Calculated properties

Within r2SCAN, Mo2Mn3Al [P63/mmc] is found to have a D_calc of 7.70 g/cc, a decomposition energy ΔE_d (compound minus competing phases) of 123 meV per atom, an E_coh of 4.12 eV atom⁻¹ and a Fermi-level density of states of 0.61 per eV per atom.
Within r²SCAN+U, MnP2O7 [Pa-3] is found to have a D_calc of 3.11 g/cc and a decomposition energy ΔE_d (compound minus competing phases) of 70 meV per atom.
tetragonal CoKO2 [P4/nmm] was studied in r2SCAN, where its D_calc equals 3.81 g/cc and its E_coh equals 4.28 eV atom⁻¹. When CoKO2 (P4/nmm) is measured, the density is 3.65 g/cm³ (tetragonal, powder, directly measured, not X-ray density).
Within r2SCAN, hexagonal EuLaKF6 [P-6] is found to have a D_calc of 5.39 g/cc, a decomposition energy ΔE_d (compound minus competing phases) of -7 meV per atom and an E_coh of 5.41 eV atom⁻¹.
tetragonal OsU2C2 [I4/mmm] was studied in r2SCAN, where its D_calc equals 15.25 g/cc, its decomposition energy ΔE_d (compound minus competing phases) equals -58 meV per atom, its E_coh equals 7.14 eV atom⁻¹ and its Fermi-level density of states equals 0.40 per eV per atom.
Within r²SCAN+U, orthorhombic MoVCr2O8 [Immm] is found to have a D_calc of 5.14 g/cc.
TiNiSi-type OsNbSi was studied in r2SCAN, where its D_calc equals 11.55 g/cc, its decomposition energy ΔE_d (compound minus competing phases) equals -138 meV per atom, its E_coh equals 7.04 eV atom⁻¹ and its Fermi-level density of states equals 0.64 per eV per atom.
Within r²SCAN+U, triclinic Ce3Na4Cs5F18 [P1] is found to have a D_calc of 4.35 g/cc and a decomposition energy ΔE_d (compound minus competing phases) of 34 meV per atom.
NaCrP2S6 [Fdd2] was studied in r2SCAN, where its D_calc equals 2.32 g/cc, its decomposition energy ΔE_d (compound minus competing phases) equals -39 meV per atom and its E_coh equals 3.64 eV atom⁻¹.
orthorhombic NbYB4 [Cmmm] was studied in PBE, where its D_calc equals 5.65 g/cc, its E_coh equals 6.65 eV atom⁻¹ and its Fermi-level density of states equals 0.15 per eV per atom.
BiCoO(AsO4) [P-1] was studied in r²SCAN+U, where its D_calc equals 6.56 g/cc and its decomposition energy ΔE_d (compound minus competing phases) equals -27 meV per atom.
trigonal BiHf3 [P-3m1] was studied in r²SCAN+rVV10, where its D_calc equals 12.66 g/cc, its decomposition energy ΔE_d (compound minus competing phases) equals 165 meV per atom, its E_coh equals 5.67 eV atom⁻¹ and its Fermi-level density of states equals 0.62 per eV per atom.
monoclinic PaCl4F [Cc] was studied in r²SCAN+rVV10, where its D_calc equals 3.81 g/cc, its decomposition energy ΔE_d (compound minus competing phases) equals 1 meV per atom and its E_coh equals 4.69 eV atom⁻¹.
Within r²SCAN+rVV10, LuAcCl6 [P3] is found to have a D_calc of 4.78 g/cc, a decomposition energy ΔE_d (compound minus competing phases) of 79 meV per atom and an E_coh of 4.75 eV atom⁻¹.
YNbN2I2 [C2/m] was studied in r²SCAN+D4, where its D_calc equals 5.07 g/cc.
Within PBE, orthorhombic lead sulphide [Cmcm] is found to have a D_calc of 7.21 g/cc, a decomposition energy ΔE_d (compound minus competing phases) of 38 meV per atom and an E_coh of 3.51 eV atom⁻¹. When PbS (Fm-3m) is measured, the cohesive energy is 570 kJ/mol (heats of formation). When PbS (phase not stated) is measured, the density is 7500 kg/m³ (cubic).